DFT results

With r2SCAN, we obtain for the recoil ejection of HfF4 from the surface of reconstructed m-HfO₂(001) (initially bare) with 5.7 per nm² of O→2 F substitutions (outward-normal kick to the whole HfF₄ group incl. shared ligands, 3 Hf-O and 3 F-Hf bonds to the surface, Hf 1.69 Å below the highest atom, 1.06 nm² cell, 0 K) an average Bader charge on the bonded O neighbours prior to recoil of -1.33 e.